We ran r2SCAN on HSE06 geometries on the lithium-titanium pair (LiAl–TiAl) in wurtzite AlN (charge -2, spin 1/2, about Cs symmetry, nucleus: N with 2 Al at 1.82 Å, 1 Ti at 1.86 Å and 1 Li at 2.08 Å, 1.86 Å from the atom with the most spin) (remark: in a test radical the isotropic part was over 25% off the all-electron value) and found that its ¹⁴N isotropic hyperfine coupling constant is -4.76 MHz and its nitrogen-14 anisotropic hyperfine parameter (A∥ − a)/2 is -0.61 MHz.
When the magnesium-hydrogen pair (Mg$_{B}$–H$_{i}$) in cubic BN (charge -1, spin 1/2, about C3v symmetry, nucleus: N with 4 B at 1.56 to 1.59 Å, 3.14 Å from the atom with the most spin, mean of 3 alike) is calculated with HSE06 hybrid DFT (remark: this charge is never the stable one), the ¹⁴N isotropic hyperfine coupling constant is 6.58 MHz, the nitrogen-14 anisotropic hyperfine parameter (A∥ − a)/2 is 0.21 MHz, the Voronoi spin population of the atom is 0.003 electrons, the N$_{s}$↑ − N$_{s}$↓ in the atom's PAW sphere is 0.002 electrons and the PAW-sphere p spin population of the atom is 0.001 electrons.